Calculated properties

We ran HSE on a (100)-oriented surface of Al2Ta3 [P4/mbm, no. 127] (13.8 Å film) and found that its theoretical E_gap is 0.0 eV.
We ran GGA-PBEsol on a phosphorus substitutional on selenium (3-fold site) in InCo4Se8 [I-4m2, no. 119] (1 in 16) and found that its substitution energy is 0.3 eV.
We ran HSE on Al4Sc5La [P4/mmm, no. 123] (remark: doubtful: it includes the strain energy of another functional's geometry) and found that its enthalpy of formation is -0.4 eV per atom.
We ran optB88-vdW on Sn2PtSe6 [P-31m] (remark: without LO-TO splitting) and found that its highest optical phonon frequency at Γ is 222 cm⁻¹.